Computed values

Compound	Symmetry	Method	Remark	Result
Cl6InNb	C2/m, #12	r2SCAN+rVV10 shifted to the HSE06 gap	-	calculated absorption edge offset above E_g 0.00 eV; direct absorption onset at α = 10 μm⁻¹ 2.70 eV; 589 nm absorption coefficient due to k-conserving transitions 0.00 per μm; limiting efficiency of a 0.5-micrometre-thick solar cell based on the direct absorption spectrum 13.5 %
GeSe	R-3m, #166	r2SCAN+rVV10 shifted to the HSE06 gap	-	calculated absorption edge offset above E_g 0.50 eV; direct absorption onset at α = 10 μm⁻¹ 1.26 eV; 589 nm absorption coefficient due to k-conserving transitions 40 per μm; limiting efficiency of a 0.5-micrometre-thick solar cell based on the direct absorption spectrum 1.9 %
CeYS3	Pnma	r2SCAN shifted to the HSE06 gap	-	calculated absorption edge offset above E_g 0.04 eV; direct absorption onset at α = 10 μm⁻¹ 3.74 eV; 589 nm absorption coefficient due to k-conserving transitions 5.0 per μm; limiting efficiency of a 0.5-micrometre-thick solar cell based on the direct absorption spectrum 29.0 %
AsCsS2	C2/c, #15	r2SCAN+rVV10 shifted to the HSE06 gap	-	calculated absorption edge offset above E_g 0.05 eV; direct absorption onset at α = 10 μm⁻¹ 3.23 eV; 589 nm absorption coefficient due to k-conserving transitions 0.00 per μm; limiting efficiency of a 0.5-micrometre-thick solar cell based on the direct absorption spectrum 7.2 %
K2PdPo2	Immm, #71	r2SCAN+rVV10 shifted to the HSE06 gap	-	calculated absorption edge offset above E_g 1.39 eV; direct absorption onset at α = 10 μm⁻¹ 1.79 eV; limiting efficiency of a 0.5-micrometre-thick solar cell based on the direct absorption spectrum 0.9 %
CaGd2Po4	P2/m, #10	r2SCAN+rVV10 shifted to the HSE06 gap	-	calculated absorption edge offset above E_g 0.81 eV; direct absorption onset at α = 10 μm⁻¹ 2.14 eV; 589 nm absorption coefficient due to k-conserving transitions 6.4 per μm; limiting efficiency of a 0.5-micrometre-thick solar cell based on the direct absorption spectrum 13.2 %
Rb2CmTe3O12	C2/m, #12	r2SCAN shifted to the HSE06 gap	-	calculated absorption edge offset above E_g 0.02 eV; direct absorption onset at α = 10 μm⁻¹ 2.62 eV; 589 nm absorption coefficient due to k-conserving transitions 0.98 per μm; limiting efficiency of a 0.5-micrometre-thick solar cell based on the direct absorption spectrum 20.7 %
Ba2NpRhS6	C2/m, #12	r2SCAN shifted to the HSE06 gap	-	calculated absorption edge offset above E_g 0.15 eV; direct absorption onset at α = 10 μm⁻¹ 1.61 eV; 589 nm absorption coefficient due to k-conserving transitions 17 per μm; limiting efficiency of a 0.5-micrometre-thick solar cell based on the direct absorption spectrum 27.7 %
Ba4SSe2Te	Imma, #74	r2SCAN+rVV10 shifted to the HSE06 gap	-	calculated absorption edge offset above E_g 0.29 eV; direct absorption onset at α = 10 μm⁻¹ 3.10 eV; 589 nm absorption coefficient due to k-conserving transitions 0.00 per μm; limiting efficiency of a 0.5-micrometre-thick solar cell based on the direct absorption spectrum 7.0 %
FeS4V2	P1, #1	r2SCAN shifted to the HSE06 gap	-	calculated absorption edge offset above E_g 0.08 eV; direct absorption onset at α = 10 μm⁻¹ 1.33 eV; 589 nm absorption coefficient due to k-conserving transitions 37 per μm; limiting efficiency of a 0.5-micrometre-thick solar cell based on the direct absorption spectrum 30.2 %
CuPrSe2	P21/c, #14	r2SCAN shifted to the HSE06 gap	4f levels left out	calculated absorption edge offset above E_g 0.05 eV; direct absorption onset at α = 10 μm⁻¹ 2.43 eV; 589 nm absorption coefficient due to k-conserving transitions 3.9 per μm; limiting efficiency of a 0.5-micrometre-thick solar cell based on the direct absorption spectrum 28.1 %
AgCd2O6Pa	C2/m, #12	r2SCAN shifted to the HSE06 gap	-	calculated absorption edge offset above E_g 0.11 eV; direct absorption onset at α = 10 μm⁻¹ 2.88 eV; 589 nm absorption coefficient due to k-conserving transitions 0.00 per μm; limiting efficiency of a 0.5-micrometre-thick solar cell based on the direct absorption spectrum 7.9 %
BaO6W2	C2/m, #12	r2SCAN+U shifted to the HSE06 gap	-	calculated absorption edge offset above E_g 0.17 eV; direct absorption onset at α = 10 μm⁻¹ 2.84 eV; 589 nm absorption coefficient due to k-conserving transitions 2.6 per μm; limiting efficiency of a 0.5-micrometre-thick solar cell based on the direct absorption spectrum 20.3 %
BaNiS4U	P-1, #2	r2SCAN shifted to the HSE06 gap	-	calculated absorption edge offset above E_g 0.17 eV; direct absorption onset at α = 10 μm⁻¹ 1.66 eV; 589 nm absorption coefficient due to k-conserving transitions 33 per μm; limiting efficiency of a 0.5-micrometre-thick solar cell based on the direct absorption spectrum 26.0 %
Br6ClSV3	Cm, #8	r2SCAN+U+rVV10 shifted to the HSE06 gap	-	calculated absorption edge offset above E_g 0.07 eV; direct absorption onset at α = 10 μm⁻¹ 2.66 eV; 589 nm absorption coefficient due to k-conserving transitions 0.00 per μm; limiting efficiency of a 0.5-micrometre-thick solar cell based on the direct absorption spectrum 18.8 %
Bi4In9Ga3S24	Pm	r2SCAN shifted to the HSE06 gap + spin-orbit coupling	-	calculated absorption edge offset above E_g 0.10 eV; direct absorption onset at α = 10 μm⁻¹ 2.79 eV; 589 nm absorption coefficient due to k-conserving transitions 0.00 per μm; limiting efficiency of a 0.5-micrometre-thick solar cell based on the direct absorption spectrum 12.9 %
BrFrI2Pb	P4/mmm, #123	r2SCAN+rVV10 shifted to the HSE06 gap	-	calculated absorption edge offset above E_g 0.05 eV; direct absorption onset at α = 10 μm⁻¹ 2.62 eV; 589 nm absorption coefficient due to k-conserving transitions 3.0 per μm; limiting efficiency of a 0.5-micrometre-thick solar cell based on the direct absorption spectrum 24.2 %
In3PaSe6Sr2	C2/m, #12	r2SCAN+rVV10 shifted to the HSE06 gap	-	calculated absorption edge offset above E_g 0.55 eV; direct absorption onset at α = 10 μm⁻¹ 2.55 eV; 589 nm absorption coefficient due to k-conserving transitions 0.20 per μm; limiting efficiency of a 0.5-micrometre-thick solar cell based on the direct absorption spectrum 13.7 %
RbUTeSe	R3m	r2SCAN+rVV10 shifted to the HSE06 gap	-	calculated absorption edge offset above E_g 0.00 eV; direct absorption onset at α = 10 μm⁻¹ 1.13 eV; 589 nm absorption coefficient due to k-conserving transitions 10 per μm; limiting efficiency of a 0.5-micrometre-thick solar cell based on the direct absorption spectrum 32.1 %
ordered Bi2Te0.5S2.5	C2/m, #12	r2SCAN shifted to the HSE06 gap + spin-orbit coupling	-	calculated absorption edge offset above E_g 0.00 eV; direct absorption onset at α = 10 μm⁻¹ 0.98 eV; 589 nm absorption coefficient due to k-conserving transitions 57 per μm; limiting efficiency of a 0.5-micrometre-thick solar cell based on the direct absorption spectrum 8.0 %
AgF8Zn3	Cm, #8	r2SCAN shifted to the HSE06 gap	-	calculated absorption edge offset above E_g 0.20 eV; direct absorption onset at α = 10 μm⁻¹ 2.58 eV; 589 nm absorption coefficient due to k-conserving transitions 0.00 per μm; limiting efficiency of a 0.5-micrometre-thick solar cell based on the direct absorption spectrum 10.5 %
KSc5S8	C2/m	r2SCAN shifted to the HSE06 gap	-	calculated absorption edge offset above E_g 0.53 eV; direct absorption onset at α = 10 μm⁻¹ 3.38 eV; 589 nm absorption coefficient due to k-conserving transitions 0.00 per μm; limiting efficiency of a 0.5-micrometre-thick solar cell based on the direct absorption spectrum 4.7 %
Ba6S14Zn6Zr	I4/mcm, #140	r2SCAN+rVV10 shifted to the HSE06 gap	-	calculated absorption edge offset above E_g 0.15 eV; direct absorption onset at α = 10 μm⁻¹ 3.54 eV; 589 nm absorption coefficient due to k-conserving transitions 0.00 per μm; limiting efficiency of a 0.5-micrometre-thick solar cell based on the direct absorption spectrum 7.0 %
Ag2AlScSe4	Pmn21, #31	r2SCAN+rVV10 shifted to the HSE06 gap	-	calculated absorption edge offset above E_g 0.27 eV; direct absorption onset at α = 10 μm⁻¹ 3.35 eV; 589 nm absorption coefficient due to k-conserving transitions 0.00 per μm; limiting efficiency of a 0.5-micrometre-thick solar cell based on the direct absorption spectrum 4.8 %